Relaxed structures from a DFT study of a Si dangling bond (backed by three O) near the interface of SiO2 on Si(001)

They can include metastable forms and reference structures, such as a clean host or a free molecule. Learned potentials proposed many of the starting structures, and made any amorphous part.

A reaction's end (FH6O86Si166, net moment 1 μB), relaxed in r2SCAN:
259
Lattice="12.1738 0 0 0 12.1738 0 -0.3008 0.1299 29.8115" pbc="T T T"
O 0.975 8.329 0.004
O 5.978 6.074 0.102
Si 9.363 11.252 0.111
O 3.808 1.391 0.209
Si 2.469 8.951 0.41
Si 2.258 0.931 0.545
O 10.42 10.09 0.478
Si 4.49 5.558 0.642
Si 11.735 7.679 0.634
Si 7.118 10.567 0.627
Si 5.289 1.923 0.692
Si 11.911 3.909 0.733
Si 7.467 6.622 0.67
Si 9.562 3.286 0.89
O 9.883 0.307 1.012
Si 2.324 10.985 1.681
Si 3.523 7.342 1.831
Si 6.114 0.08 1.92
Si 7.207 8.591 1.933
Si 10.911 9.432 1.922
Si 1.117 2.438 1.957
Si 8.418 4.968 2.033
Si 12.106 5.869 1.983
Si 4.825 3.736 2.068
Si 9.663 1.397 2.217
Si 4.175 11.56 3.145
Si 5.33 8.009 3.244
Si 0.517 10.416 3.164
Si 2.923 3.141 3.317
Si 1.768 6.639 3.262
Si 9.043 9.091 3.33
Si 7.805 0.687 3.431
Si 6.647 4.283 3.408
Si 10.251 5.554 3.386
Si 11.581 1.782 3.451
Si 1.125 8.547 4.544
Si 3.546 1.218 4.562
Si 5.995 6.176 4.642
Si 4.752 9.803 4.63
Si 10.876 3.678 4.694
Si 2.367 4.915 4.725
Si 8.442 10.959 4.668
Si 12.124 12.107 4.723
Si 7.205 2.479 4.786
Si 9.653 7.341 4.76
Si 1.779 0.605 6.017
Si 5.332 1.829 6.019
Si 0.522 4.301 6.047
Si 4.204 5.524 6.039
Si 11.523 7.965 6.021
Si 2.929 9.152 5.974
Si 6.595 10.365 6.012
Si 10.26 11.552 6.046
Si 9.064 3.068 6.077
Si 7.802 6.731 6.06
Si 9.665 1.224 7.396
Si 1.14 2.448 7.368
Si 4.774 3.669 7.381
Si 8.428 4.897 7.413
Si -0.072 6.128 7.393
Si 3.566 7.348 7.378
Si 7.202 8.554 7.41
Si 10.877 9.75 7.418
Si 2.354 10.961 7.382
Si 5.983 12.19 7.379
Si 7.819 0.632 8.733
Si 11.489 1.848 8.742
Si 2.953 3.07 8.739
Si 10.271 5.509 8.75
Si 1.755 6.717 8.749
Si 4.169 11.566 8.748
Si 6.598 4.263 8.755
Si 5.384 7.932 8.769
Si 9.041 9.136 8.771
Si 0.527 10.387 8.761
Si -0.086 0.046 10.119
Si 3.556 1.238 10.092
Si 7.228 2.451 10.114
Si 10.892 3.676 10.111
Si 2.369 4.887 10.115
Si 5.981 6.082 10.128
Si 9.64 7.294 10.13
Si 1.126 8.541 10.093
Si 4.777 9.758 10.119
Si 8.43 10.989 10.097
Si 5.385 1.84 11.446
Si 1.736 0.652 11.48
Si 9.055 3.082 11.474
Si 0.562 4.262 11.475
Si 4.168 5.481 11.522
Si 7.817 6.658 11.494
Si 11.482 7.913 11.455
Si 2.943 9.133 11.454
Si 6.607 10.385 11.458
Si 10.246 11.615 11.461
Si 9.658 1.272 12.843
Si -0.038 6.088 12.81
Si 7.197 8.529 12.766
Si 10.835 9.755 12.762
Si 2.315 10.96 12.777
Si 5.981 12.212 12.819
Si 1.18 2.469 12.896
Si 4.805 3.626 12.861
Si 8.442 4.851 12.916
Si 3.53 7.333 12.857
Si 5.397 7.948 14.146
Si 8.99 9.17 14.111
Si 0.483 10.323 14.107
Si 4.132 11.552 14.127
Si 7.79 0.711 14.186
Si 11.486 1.886 14.215
Si 10.347 5.503 14.186
Si 3.043 3.004 14.298
Si 6.586 4.207 14.288
Si 1.731 6.68 14.253
Si 9.712 7.388 15.448
Si 8.37 11.019 15.41
Si -0.126 12.15 15.446
Si 5.992 6.149 15.496
Si 4.762 9.753 15.484
Si 3.588 1.092 15.642
Si 10.925 3.704 15.626
Si 2.505 4.885 15.619
Si 1.027 8.525 15.554
Si 7.155 2.372 15.769
Si 7.957 6.546 16.678
Si 10.233 11.415 16.738
Si 1.771 0.095 16.82
Si 2.825 9.331 16.778
Si 8.917 3.51 16.9
Si 0.664 4.328 16.928
Si 11.242 8.454 16.895
Si 4.318 5.58 17.017
Si 5.519 1.111 17.052
O 8.308 5.014 17.12
Si 5.935 10.875 17.202
O 10.73 9.95 17.269
O 2.301 10.795 17.284
O 0.402 5.783 17.615
H 4.807 4.355 17.719
H 9.975 0.131 17.901
O 7.891 7.477 18.012
O 7.135 10.063 18.035
O 3.086 8.422 18.129
O 1.332 0.756 18.241
O 0.953 3.329 18.187
H 4.802 10.744 18.16
O 9.27 3.092 18.447
O 11.346 7.848 18.408
Si 4.177 7.324 18.639
Si 7.106 8.631 18.812
Si 11.722 6.355 18.861
O 5.566 8.137 18.924
O 10.383 5.477 19.015
Si 1.562 2.119 19.061
Si 4.566 1.481 19.244
O 3.162 2.329 19.266
Si 9.674 4.157 19.614
O 4.244 12.186 19.911
O 3.759 6.697 20.085
O 5.604 2.245 20.23
O 0.445 6.376 20.187
O 7.861 8.808 20.228
O 8.386 4.636 20.436
O 0.771 1.986 20.467
O 10.759 3.445 20.542
F 2.068 10.967 20.675
O 6.071 5.741 20.827
O 10.569 0.897 21.145
O 7.967 1.478 21.086
O 8.716 11.161 21.127
Si 3.487 11.472 21.145
Si 11.528 2.211 21.208
Si 4.687 6.387 21.381
H 1.841 8.784 21.388
Si 6.539 2.075 21.541
Si 7.275 4.951 21.545
Si 8.138 9.708 21.543
Si 9.091 0.459 21.654
Si 0.56 6.96 21.685
O 4.239 10.168 21.7
O 1.803 7.968 21.896
O 11.325 7.676 22.034
O 6.753 3.547 22.178
O 5.056 7.738 22.182
O 3.288 0.37 22.325
O 3.987 5.28 22.331
O 6.737 9.836 22.327
O 9.212 9.062 22.543
O 5.829 1.099 22.639
Si 5.248 9.281 22.594
O 11.782 2.65 22.745
O 0.789 5.691 22.654
O 7.806 5.88 22.764
O 3.891 2.725 23.188
O 9.976 4.58 23.208
Si 10.414 8.253 23.226
O 9.018 0.552 23.272
Si 4.326 1.18 23.265
Si 3.873 4.276 23.591
Si 11.003 3.52 23.867
Si 8.973 5.67 23.864
O 9.775 7.048 24.111
Si 1.074 5.328 24.195
O 11.316 9.162 24.228
O 4.986 9.451 24.192
O 2.459 4.534 24.317
O 11.303 0.254 24.458
Si 9.849 0.946 24.593
O 4.267 0.505 24.741
O -0.091 4.339 24.749
O 5.048 4.542 24.681
O 10.094 2.533 24.765
O 1.127 6.692 25.041
O 1.711 12.021 24.985
O 4.798 7.074 25.138
O 8.391 5.131 25.265
Si 5.436 8.525 25.45
O 7.064 8.502 25.596
Si 0.224 12.182 25.61
Si 3.093 0.132 25.797
Si 11.186 9.399 25.836
O 9.07 0.445 25.894
Si 4.946 5.642 25.865
O 9.59 9.443 26.08
O -0.243 10.775 26.303
Si 1.119 7.403 26.488
O 2.265 8.548 26.502
O 0.308 1.345 26.567
Si 8.077 9.272 26.61
Si 7.75 5.085 26.74
O 11.866 8.164 26.653
O 2.905 1.42 26.767
O 3.68 5.269 26.778
O 6.285 5.766 26.751
O 7.454 10.756 26.811
O 3.316 11.029 26.758
O 4.826 8.997 26.879
O 7.45 3.563 27.178
Si 8.277 12.099 27.179
Si 3.33 9.496 27.264
Si 1.542 1.955 27.471
O 1.736 3.576 27.618
O 1.39 6.236 27.6
O 7.268 1.042 27.746
Si 2.475 5.027 27.817
O 8.737 5.876 27.759
O 8.181 8.475 28.011
Si 7.28 2.522 28.395
O 9.321 11.732 28.358
Si 8.743 7.156 28.787
O 1.249 1.237 28.896
O 3.03 9.381 28.852
H -0.161 4.277 29.136
O 5.887 2.612 29.234
H 6.033 10.478 29.194
O 8.557 2.799 29.342
O 3.156 5.164 29.283
O 10.272 7.424 29.321

A reaction's end (FH6O86Si166, net moment 1 μB), relaxed in r2SCAN:
259
Lattice="12.1738 0 0 0 12.1738 0 -0.3008 0.1299 29.8115" pbc="T T T"
O 0.97 8.324 -0.001
O 5.975 6.062 0.1
Si 9.364 11.241 0.112
O 3.816 1.379 0.204
Si 2.466 8.944 0.407
Si 2.265 0.914 0.534
O 10.425 10.084 0.482
Si 4.487 5.542 0.637
Si 11.731 7.675 0.632
Si 7.119 10.559 0.628
Si 5.296 1.905 0.695
Si 11.913 3.905 0.727
Si 7.462 6.609 0.674
Si 9.567 3.278 0.889
O 9.88 0.302 1.007
Si 2.327 10.976 1.682
Si 3.522 7.332 1.823
Si 6.117 0.069 1.927
Si 1.121 2.428 1.941
Si 7.207 8.582 1.932
Si 10.913 9.427 1.928
Si 8.418 4.958 2.033
Si 12.105 5.864 1.979
Si 4.829 3.725 2.064
Si 9.666 1.39 2.216
Si 4.176 11.555 3.149
Si 5.328 8.005 3.241
Si 0.519 10.414 3.166
Si 2.924 3.135 3.31
Si 1.767 6.637 3.258
Si 9.043 9.089 3.331
Si 7.809 0.685 3.433
Si 11.587 1.779 3.445
Si 6.647 4.278 3.409
Si 10.251 5.551 3.384
Si 1.128 8.546 4.543
Si 3.549 1.217 4.562
Si 5.996 6.175 4.641
Si 4.754 9.799 4.63
Si 10.88 3.675 4.691
Si 2.368 4.913 4.719
Si 8.445 10.959 4.67
Si -0.045 12.109 4.723
Si 7.208 2.478 4.789
Si 9.655 7.339 4.759
Si 1.782 0.609 6.019
Si 5.334 1.833 6.021
Si 0.524 4.304 6.045
Si 4.204 5.527 6.038
Si 11.524 7.97 6.019
Si 2.932 9.154 5.974
Si 6.597 10.368 6.012
Si 10.264 11.556 6.047
Si 9.068 3.071 6.078
Si 7.803 6.734 6.059
Si 9.671 1.229 7.399
Si 1.145 2.455 7.369
Si 4.778 3.676 7.383
Si 8.431 4.902 7.413
Si -0.071 6.134 7.391
Si 3.569 7.353 7.379
Si 7.207 8.559 7.41
Si 10.881 9.756 7.419
Si 2.359 10.966 7.382
Si 5.987 12.195 7.38
Si 7.823 0.641 8.735
Si 11.496 1.859 8.744
Si 2.957 3.081 8.741
Si 10.271 5.524 8.749
Si 1.754 6.727 8.749
Si 4.173 11.575 8.75
Si 6.601 4.274 8.759
Si 5.39 7.941 8.769
Si 9.043 9.147 8.773
Si 0.531 10.395 8.759
Si -0.074 0.056 10.119
Si 3.562 1.249 10.094
Si 7.233 2.461 10.117
Si 10.898 3.695 10.107
Si 2.373 4.902 10.115
Si 5.988 6.096 10.134
Si 9.638 7.307 10.136
Si 1.124 8.551 10.095
Si 4.786 9.768 10.119
Si 8.435 11.001 10.103
Si 5.391 1.85 11.45
Si 2.949 9.141 11.446
Si 1.746 0.665 11.484
Si 9.062 3.107 11.469
Si 0.566 4.282 11.475
Si 4.171 5.499 11.524
Si 7.815 6.683 11.51
Si 11.478 7.931 11.459
Si 6.611 10.401 11.466
Si 10.258 11.632 11.459
Si 5.996 0.056 12.834
Si 9.681 1.305 12.828
Si -0.036 6.108 12.813
Si 7.188 8.554 12.792
Si 10.829 9.772 12.77
Si 2.333 10.966 12.772
Si 1.186 2.49 12.894
Si 4.808 3.642 12.855
Si 8.447 4.87 12.921
Si 3.533 7.352 12.859
Si 8.989 9.205 14.125
Si 0.498 10.332 14.09
Si 4.141 11.556 14.138
Si 7.83 0.756 14.169
Si 11.497 1.916 14.219
Si 10.353 5.523 14.193
Si 5.375 7.984 14.173
Si 3.048 3.019 14.291
Si 6.582 4.231 14.285
Si 1.735 6.702 14.254
Si 9.716 7.413 15.447
Si 8.367 11.072 15.445
Si -0.099 12.163 15.419
Si 5.977 6.167 15.497
Si 3.591 1.109 15.631
Si 10.93 3.73 15.647
Si 2.506 4.9 15.608
Si 1.049 8.554 15.559
Si 4.774 9.787 15.56
Si 7.161 2.404 15.76
Si 7.938 6.602 16.665
Si 10.28 11.451 16.724
Si 1.775 0.109 16.81
Si 2.826 9.356 16.826
Si 6.44 10.931 16.791
Si 8.903 3.571 16.904
Si 0.689 4.343 16.945
Si 11.252 8.475 16.893
Si 5.544 1.059 16.997
Si 4.304 5.586 17.023
O 8.306 5.082 17.155
O 10.735 9.972 17.259
O 2.323 10.828 17.326
O 0.425 5.796 17.634
H 4.792 4.355 17.717
H 10.036 0.167 17.892
O 7.825 7.631 17.926
O 1.26 0.77 18.207
O 1.041 3.357 18.2
O 3.049 8.423 18.163
O 6.881 10.167 18.192
O 9.263 3.13 18.443
O 11.353 7.865 18.404
Si 4.118 7.302 18.672
Si 7.005 8.681 18.833
Si 11.744 6.38 18.874
Si 1.587 2.098 19.049
O 10.408 5.498 19.041
O 5.509 8.092 18.982
Si 4.616 1.364 19.194
O 3.198 2.194 19.238
Si 9.685 4.176 19.618
O 4.359 12.03 19.793
O 3.708 6.656 20.113
O 5.625 2.158 20.187
O 0.47 6.418 20.197
O 7.814 8.81 20.225
O 8.401 4.656 20.445
O 0.79 1.986 20.455
O 10.763 3.432 20.53
O 6.063 5.732 20.814
Si 3.452 11.409 21.026
O 10.589 0.877 21.131
O 7.997 1.471 21.075
O 8.715 11.139 21.123
Si 11.541 2.2 21.186
Si 4.679 6.366 21.383
Si 6.549 2.039 21.508
Si 7.262 4.936 21.533
Si 8.1 9.701 21.544
Si 9.107 0.438 21.632
Si 0.535 6.979 21.706
O 4.184 10.138 21.716
O 1.708 8.062 21.946
O 11.266 7.63 22.044
H 1.439 8.983 22.03
O 6.733 3.521 22.128
O 3.323 0.39 22.171
O 5.051 7.715 22.185
F 0.382 10.817 22.196
O 4 5.253 22.339
O 6.698 9.845 22.323
O 5.853 1.074 22.621
O 0.798 5.679 22.634
O 9.162 9.04 22.552
Si 5.214 9.265 22.591
O 11.789 2.628 22.729
O 7.779 5.839 22.778
H -0.016 11.258 22.916
Si 4.326 1.141 23.189
O 3.9 2.691 23.176
O 9.96 4.542 23.217
Si 10.362 8.225 23.23
O 9.045 0.516 23.254
Si 3.881 4.238 23.587
Si 11.012 3.494 23.856
Si 8.952 5.631 23.869
O 9.737 7.019 24.121
Si 1.084 5.307 24.173
O 11.275 9.135 24.23
O 4.966 9.421 24.197
O 2.462 4.501 24.304
O 11.334 0.177 24.415
Si 9.875 0.898 24.572
O 4.233 0.434 24.654
O -0.085 4.323 24.73
O 5.052 4.502 24.685
O 10.142 2.477 24.762
O 1.139 6.667 25.028
O 1.692 11.947 24.967
O 4.788 7.04 25.129
O 8.386 5.09 25.273
Si 5.422 8.491 25.446
O 7.05 8.478 25.598
Si 0.224 12.129 25.622
Si 3.091 12.257 25.747
Si 11.164 9.35 25.845
O 9.123 0.383 25.882
Si 4.945 5.611 25.86
O 9.574 9.394 26.1
O 11.906 10.733 26.31
Si 1.12 7.366 26.48
O 2.252 8.524 26.505
O 0.305 1.3 26.554
O 11.859 8.116 26.644
Si 8.055 9.247 26.617
O 2.9 1.383 26.704
Si 7.745 5.074 26.747
O 6.28 5.754 26.748
O 3.325 10.998 26.727
O 3.681 5.235 26.774
O 7.455 10.743 26.8
O 4.816 8.955 26.881
O 7.445 3.556 27.191
Si 8.297 12.075 27.167
Si 3.326 9.47 27.257
Si 1.556 1.915 27.446
O 1.746 3.534 27.606
O 1.387 6.196 27.588
O 7.298 1.035 27.713
Si 2.477 4.992 27.811
O 8.733 5.875 27.757
O 8.148 8.465 28.027
Si 7.292 2.501 28.394
O 9.327 11.708 28.357
Si 8.733 7.149 28.793
O 3.021 9.38 28.845
O 1.275 1.192 28.869
H -0.163 4.276 29.129
O 5.899 2.573 29.232
H 6.032 10.477 29.194
O 8.568 2.78 29.34
O 3.154 5.138 29.278
O 10.263 7.427 29.32

A reaction's end (FH6O86Si166, net moment 1 μB), relaxed in r2SCAN:
259
Lattice="12.1738 0 0 0 12.1738 0 -0.3008 0.1299 29.8115" pbc="T T T"
O 0.975 8.325 0
O 5.979 6.067 0.1
Si 9.368 11.247 0.108
O 3.817 1.387 0.21
Si 2.47 8.948 0.406
Si 2.267 0.92 0.539
O 10.427 10.087 0.476
Si 4.491 5.548 0.638
Si 11.736 7.675 0.632
Si 7.123 10.564 0.626
Si 5.296 1.919 0.697
Si 11.915 3.908 0.729
Si 7.467 6.615 0.671
Si 9.567 3.282 0.891
O 9.885 0.304 1.008
Si 2.33 10.98 1.682
Si 3.526 7.337 1.824
Si 6.121 0.077 1.923
Si 1.122 2.433 1.946
Si 7.21 8.587 1.93
Si 10.915 9.431 1.922
Si 8.42 4.964 2.033
Si 12.109 5.867 1.982
Si 4.829 3.733 2.07
Si 9.668 1.393 2.216
Si 4.18 11.56 3.147
Si 5.332 8.009 3.24
Si 0.521 10.417 3.164
Si 2.925 3.14 3.314
Si 1.771 6.64 3.259
Si 9.046 9.093 3.329
Si 7.811 0.688 3.432
Si 11.588 1.782 3.447
Si 6.65 4.283 3.41
Si 10.254 5.554 3.385
Si 1.13 8.549 4.543
Si 3.55 1.22 4.562
Si 5.998 6.179 4.642
Si 4.757 9.804 4.629
Si 10.881 3.678 4.692
Si 2.37 4.917 4.723
Si 8.447 10.961 4.669
Si -0.044 12.11 4.722
Si 7.21 2.481 4.788
Si 9.657 7.343 4.759
Si 1.784 0.61 6.018
Si 5.336 1.835 6.021
Si 0.525 4.307 6.047
Si 4.206 5.53 6.039
Si 11.526 7.972 6.019
Si 2.934 9.157 5.973
Si 6.599 10.37 6.012
Si 10.265 11.558 6.047
Si 9.069 3.073 6.079
Si 7.805 6.737 6.059
Si 9.672 1.23 7.399
Si 1.146 2.456 7.369
Si 4.779 3.678 7.383
Si 8.431 4.904 7.413
Si -0.07 6.136 7.392
Si 3.57 7.355 7.379
Si 7.208 8.561 7.41
Si 10.881 9.757 7.419
Si 2.36 10.967 7.382
Si 5.988 12.196 7.38
Si 7.824 0.641 8.735
Si 11.496 1.859 8.744
Si 2.958 3.081 8.741
Si 10.272 5.524 8.749
Si 1.755 6.728 8.749
Si 4.174 11.575 8.749
Si 6.602 4.274 8.759
Si 5.391 7.941 8.769
Si 9.044 9.147 8.773
Si 0.532 10.396 8.759
Si -0.074 0.055 10.119
Si 3.562 1.248 10.093
Si 7.233 2.461 10.116
Si 10.898 3.695 10.107
Si 2.373 4.902 10.114
Si 5.987 6.096 10.134
Si 9.637 7.307 10.136
Si 1.124 8.551 10.095
Si 4.786 9.768 10.12
Si 8.435 11.001 10.103
Si 5.391 1.849 11.45
Si 2.949 9.14 11.446
Si 1.746 0.664 11.484
Si 9.063 3.106 11.468
Si 0.567 4.281 11.474
Si 4.17 5.498 11.523
Si 7.815 6.682 11.511
Si 11.478 7.929 11.459
Si 6.611 10.4 11.466
Si 10.258 11.63 11.459
Si 9.679 1.302 12.827
Si -0.035 6.106 12.814
Si 7.187 8.552 12.792
Si 10.83 9.77 12.77
Si 2.333 10.964 12.771
Si 5.995 12.228 12.834
Si 1.186 2.488 12.893
Si 4.807 3.641 12.854
Si 8.447 4.867 12.922
Si 3.531 7.35 12.859
Si 8.989 9.201 14.125
Si 0.498 10.328 14.091
Si 4.14 11.554 14.137
Si 7.828 0.754 14.169
Si 11.496 1.911 14.216
Si 10.355 5.518 14.193
Si 5.374 7.982 14.171
Si 3.047 3.018 14.291
Si 6.581 4.227 14.284
Si 1.734 6.701 14.256
Si 9.719 7.408 15.446
Si 8.367 11.069 15.443
Si -0.102 12.158 15.417
Si 5.978 6.165 15.492
Si 3.587 1.106 15.63
Si 10.928 3.721 15.645
Si 2.504 4.896 15.609
Si 1.049 8.553 15.564
Si 4.771 9.783 15.559
Si 7.158 2.4 15.763
Si 7.94 6.598 16.661
Si 10.279 11.449 16.724
Si 1.77 0.109 16.809
Si 2.826 9.358 16.832
Si 6.439 10.928 16.787
Si 8.9 3.567 16.905
Si 0.684 4.337 16.943
Si 11.251 8.473 16.895
Si 5.537 1.05 16.999
Si 4.305 5.584 17.018
O 8.303 5.077 17.153
O 10.732 9.969 17.262
O 2.324 10.831 17.329
O 0.403 5.794 17.616
H 4.792 4.356 17.719
H 10.035 0.166 17.891
O 7.829 7.633 17.918
O 1.248 0.779 18.198
O 1.038 3.367 18.212
O 3.055 8.427 18.173
O 6.878 10.169 18.19
O 9.26 3.125 18.444
O 11.352 7.864 18.408
Si 4.128 7.299 18.666
Si 7.012 8.681 18.827
Si 11.732 6.372 18.865
O 10.395 5.496 19.039
O 5.517 8.09 18.981
Si 1.577 2.099 19.052
Si 4.602 1.352 19.195
O 3.19 2.187 19.241
Si 9.684 4.169 19.62
O 4.31 12.017 19.795
O 3.718 6.651 20.106
O 5.613 2.126 20.199
O 0.47 6.394 20.181
O 7.826 8.815 20.215
O 0.791 1.98 20.463
O 10.773 3.43 20.523
O 8.401 4.642 20.451
F 2.092 10.92 20.613
O 6.059 5.712 20.81
O 10.587 0.88 21.134
O 7.996 1.464 21.067
O 8.72 11.143 21.13
Si 3.524 11.402 21.073
Si 11.541 2.2 21.197
Si 4.679 6.351 21.382
H 1.801 8.807 21.438
Si 6.552 2.026 21.512
Si 7.261 4.925 21.537
Si 8.125 9.695 21.539
Si 9.109 0.442 21.646
Si 0.564 6.949 21.691
O 4.228 10.108 21.699
H 11.798 10.588 21.788
O 1.785 7.98 21.927
O 11.31 7.626 22.037
O 6.728 3.509 22.129
O 3.342 0.36 22.2
O 5.065 7.696 22.185
O 3.993 5.243 22.338
O 6.73 9.819 22.335
O 9.2 9.026 22.521
O 5.86 1.061 22.63
O 0.812 5.669 22.642
Si 5.248 9.24 22.598
O 11.782 2.637 22.736
O 7.771 5.835 22.778
Si 4.339 1.138 23.212
O 3.902 2.682 23.171
O 9.965 4.559 23.2
Si 10.397 8.221 23.217
O 9.023 0.542 23.262
Si 3.877 4.23 23.59
Si 10.999 3.505 23.858
Si 8.956 5.64 23.863
O 9.747 7.025 24.104
Si 1.085 5.297 24.184
O 11.3 9.128 24.22
O 4.98 9.414 24.194
O 2.457 4.48 24.309
O 11.291 0.226 24.458
Si 9.844 0.93 24.59
O 4.244 0.44 24.675
O -0.095 4.326 24.737
O 5.048 4.498 24.685
O 10.099 2.516 24.762
O 1.148 6.659 25.033
O 1.696 11.985 24.954
O 4.804 7.038 25.134
O 8.394 5.101 25.27
Si 5.434 8.491 25.452
O 7.062 8.48 25.599
Si 0.219 12.148 25.601
Si 11.182 9.364 25.829
Si 3.084 12.267 25.755
O 9.055 0.436 25.887
Si 4.948 5.606 25.863
O 9.588 9.417 26.081
O -0.242 10.739 26.293
Si 1.12 7.367 26.482
O 2.261 8.515 26.506
O 0.314 1.308 26.56
O 11.864 8.124 26.638
Si 8.074 9.253 26.611
O 2.91 1.387 26.722
Si 7.753 5.063 26.744
O 3.312 10.996 26.721
O 3.679 5.241 26.773
O 6.284 5.735 26.752
O 7.455 10.739 26.81
O 4.821 8.964 26.879
O 7.459 3.539 27.18
Si 8.275 12.084 27.179
Si 3.326 9.472 27.255
Si 1.558 1.919 27.452
O 1.75 3.539 27.613
O 1.385 6.199 27.594
O 7.267 1.023 27.757
Si 2.477 4.997 27.814
O 8.735 5.862 27.762
O 8.176 8.461 28.014
Si 7.285 2.505 28.401
O 9.326 11.721 28.353
Si 8.743 7.144 28.789
O 3.025 9.382 28.845
O 1.274 1.2 28.879
H -0.158 4.279 29.132
O 5.893 2.606 29.238
H 6.035 10.478 29.194
O 8.562 2.787 29.345
O 3.159 5.146 29.279
O 10.273 7.417 29.32
